First-principles data

Calculations on the (101) face of lanthanum nickel phosphide (LaNi2P2) (space group I4/mmm) (nonmagnetic calculation) with r²SCAN yield a workfunction of 4.52 eV. Calculations on the (0001) face of yttrium aluminum germanide (YAl2Ge2) (space group P-3m1) with r²SCAN yield a workfunction of 4.13 eV. With r²SCAN, we obtain for the (110) face of Th-Cu-Cd compound ThCu4Cd (space group F-43m) a workfunction of 4.15 eV. Calculations on the (001) face of chromium titanium nitride (CrTi2N3) (space group I4/mmm) with r²SCAN yield a workfunction of 2.79 eV. With r²SCAN, we obtain for the (131) face of Ru-Pt-Ga compound Ru2PtGa3 (space group Cmmm) a workfunction of 4.83 eV. Calculations on the (101) face of strontium beryllium zinc silicide (Sr3Be2ZnSi3) (space group Cmcm) with r²SCAN yield a workfunction of 3.09 eV. With r2SCAN+rVV10, we obtain for the (113) face of Th-Zr-Bi compound ThZrBi (space group P4/nmm) a workfunction of 3.33 eV. With r²SCAN, we obtain for the (30-32) face of titanium technetium germanide (TiTcGe) (space group P-62m) a workfunction of 4.22 eV. Calculations on the (100) surface of B2 RhGa (space group Pm-3m) with r²SCAN yield a workfunction of 4.38 eV. With r²SCAN, we obtain for the (130) face of scandium titanium nitride (ScTiN) (space group Cmmm) a workfunction of 3.74 eV. Calculations on the (011) face of manganese iron boride (MnFe2B) (space group Pnma) with r²SCAN yield a workfunction of 3.92 eV. With LDA, we obtain for SrCa2Be2ZnSi3 (334) (space group Cmcm) a workfunction of 3.79 eV. Calculations on the (010) face of Y-Ni compound YNi (space group Cmcm) (nonmagnetic calculation) with r²SCAN yield a workfunction of 2.72 eV. Calculations on the (110) surface of Au2CuAl (space group Fm-3m) with GGA-PBEsol yield a workfunction of 4.98 eV. Calculations on Ta2Mo16H3Te24 (010) (space group P-1) with r²SCAN yield a workfunction of 5.02 eV. Calculations on the (112) surface of LaAgSb2 (space group P4/nmm) with r2SCAN+rVV10 yield a workfunction of 4.19 eV. With r²SCAN, we obtain for the (10-1) face of cesium ruthenium iridium arsenide (CsRuIr2As3) (space group P21/m) a workfunction of 2.94 eV. Calculations on the (211) face of rubidium tungsten oxide (RbWO3) (space group Pm-3m) with r2SCAN+rVV10 yield a workfunction of 2.73 eV. With r²SCAN, we obtain for the (10-10) face of sodium niobium telluride (NaNbTe2) (space group P63/mmc) a workfunction of 3.56 eV. With r²SCAN, we obtain for the (103) face of Mg-Rh-Ga compound MgRh2Ga (space group P4/mmm) a workfunction of 4.17 eV. With r²SCAN, we obtain for the (101) face of K-Pt-Ga compound KPtGa6 (space group P4/nmm) a workfunction of 3.87 eV. With r²SCAN, we obtain for the (33-1) surface of Pd5Ge3 (space group C2/c) a workfunction of 4.81 eV. Calculations on Ti2Au2BN (0001) (space group P-3m1) with r²SCAN yield a workfunction of 4.82 eV. With r²SCAN, we obtain for the (112) face of nickel palladium indium nitride (Ni4Pd2In2N) (space group P4/mmm) (nonmagnetic calculation) a workfunction of 4.75 eV.